DFT results

An O atom (of a hydroxyl; neighbours Zn at 2.02 Å (which has 4 O), In at 2.17 Å (5 O), In at 2.32 Å (5 O); H at 0.990 Å; 0.99 Å from the defect) at interstitial H (charge -1; as a hydroxyl; nearest metals In at 2.5 Å, Zn at 2.6 Å, In at 2.6 Å, Ga at 2.8 Å and Zn at 2.8 Å) in InGaZnO4 (amorphous, quench rate = 3 K/ps) was studied in DFT-r2SCAN (remark: such values missed their lab check; a learned potential made the glass; it may ionize in a larger cell; metals trap two of the electrons, and in HSE06 such forms are almost never as stable as charge +1), where its quadrupole coupling C_Q of ¹⁷O equals -4.68 MHz and its field-gradient asymmetry η equals 0.27.